Calculated properties

When lone cadmium atom on a free-standing one-layer InSe membrane with one missing Se atom in the top face is calculated with RPBE on r²SCAN+rVV10 geometries (remark: the same calculation in r2SCAN+rVV10 missed its lab check), the energy relative to the free atom (at the transition state for passing through) is 1.58 eV and the energy relative to an adatom on the pristine sheet (at the transition state for passing through) is 1.40 eV.
When Sc adatom on free-standing h-BN monolayer with one 90°-rotated bond (Stone-Wales defect) is calculated with HSE06+rVV10 on r²SCAN+rVV10 geometries (remark: the same calculation in r2SCAN+rVV10 missed its lab check; the highest hop lies on one face, not in the crossing), the energy relative to the free atom (at the transition state for passing through) is -0.60 eV and the energy relative to an adatom on the pristine sheet (at the transition state for passing through) is -0.31 eV.
We ran r²SCAN+rVV10 on a lone F atom on freestanding monolayer h-BN hosting a 21.8° tilt boundary of 5–7 rings with homonuclear N–N bonds (the relaxed defect's two sides differ, and one is called the upper) (remark: r2SCAN+rVV10 missed the one such barrier measured; bonds of the sheet break open) and found that its energy relative to the free atom (at the transition state for passing through) is 1.11 eV, its energy relative to ½ F2 (at the transition state for passing through) is 1.95 eV and its energy relative to an adatom on the pristine sheet (at the transition state for passing through) is 2.74 eV.
We ran r²SCAN+rVV10 on one O atom on free-standing graphene with a divacancy whose 4 rim atoms are replaced by O (remark: not checked against measurements; roughly relaxed, and needn't be a minimum or a saddle) and found that its energy relative to the free atom (held at the neck of the widest channel) is 1.95 eV.
We ran RPBE-D3(0) on r²SCAN+rVV10 geometries on one H atom on free-standing graphene with a Stone-Wales defect (remark: r2SCAN+rVV10 missed the one such barrier measured; bonds of the sheet break open; partly strain, at r2SCAN+rVV10's lattice constant) and found that its energy relative to the free atom (at the transition state for passing through) is 1.25 eV, its energy relative to ½ H2 (at the transition state for passing through) is 3.53 eV and its energy relative to an adatom on the pristine sheet (at the transition state for passing through) is 2.08 eV.
When one Si atom on freestanding O-doped porous graphene (one C₆ ring removed, O substituting for the 6 rim atoms) is calculated with r²SCAN+rVV10 (remark: not checked against measurements; roughly relaxed, and needn't be a minimum or a saddle), the energy relative to the free atom (held at the neck of the widest channel) is -0.04 eV.
When one Se atom on freestanding h-BN monolayer with a V_B defect having its 3 rim sites occupied by substitutional O is calculated with r²SCAN+rVV10 (remark: r2SCAN+rVV10 missed the one such barrier measured; bonds of the sheet break open), the energy relative to the free atom (at the transition state for passing through) is 3.09 eV and the energy relative to an adatom on the pristine sheet (at the transition state for passing through) is 3.54 eV.
We ran rev-vdW-DF2 on r²SCAN+rVV10 geometries on h-BN monolayer (free-standing) with a four-atom hole from one N and its three neighbours, 6 rim atoms each holding one H, plus one Si atom (remark: r2SCAN+rVV10 missed the one such barrier measured; partly strain, at r2SCAN+rVV10's lattice constant) and found that its energy relative to the free atom (at the transition state for passing through) is 0.15 eV and its energy relative to an adatom on the pristine sheet (at the transition state for passing through) is 0.92 eV.
When Sc single atom + V_S(top) + V_S(bottom), nearest pair, in free-standing 1T-ZrS2 monolayer is calculated with RPBE on r²SCAN+rVV10 geometries (remark: the same calculation in r2SCAN+rVV10 missed its lab check; may not be converged; includes a lasting relaxation of the sheet; the empty opening is metastable; the highest hop lies on one face, not in the crossing), the energy relative to the free atom (at the transition state for passing through) is -3.25 eV and the energy relative to an adatom on the pristine sheet (at the transition state for passing through) is 1.16 eV.
We ran r²SCAN+rVV10 on a single chlorine atom on a suspended single-layer 1H-MoS2 membrane with one sulfur atom missing from its upper side (remark: r2SCAN+rVV10 missed the one such barrier measured; bonds of the sheet break open; new bonds form within the sheet; the guest pulls one of the sheet's atoms from its place) and found that its energy relative to the free atom (at the transition state for passing through) is 3.41 eV, its energy relative to ½ Cl2 (at the transition state for passing through) is 4.69 eV and its energy relative to an adatom on the pristine sheet (at the transition state for passing through) is 4.23 eV.
We ran RPBE-D3(0) on r²SCAN+rVV10 geometries on one Br atom on free-standing graphene with a divacancy whose 4 rim atoms are replaced by N and O in turn (remark: r2SCAN+rVV10 missed the one such barrier measured; bonds of the sheet break open; partly strain, at r2SCAN+rVV10's lattice constant) and found that its energy relative to the free atom (at the transition state for passing through) is 1.98 eV, its energy relative to ½ Br2 (at the transition state for passing through) is 3.10 eV and its energy relative to an adatom on the pristine sheet (at the transition state for passing through) is 2.79 eV.
We ran r²SCAN+rVV10 on Ga single atom + V_S(top) + V_S(bottom), nearest pair, in free-standing 1T-ZrS2 monolayer (remark: this method missed its lab check; may not be converged; the empty opening is metastable) and found that its energy relative to the free atom (at the transition state for passing through) is -1.97 eV, its energy relative to bulk Ga (at the transition state for passing through) is 1.06 eV and its energy relative to an adatom on the pristine sheet (at the transition state for passing through) is 0.50 eV.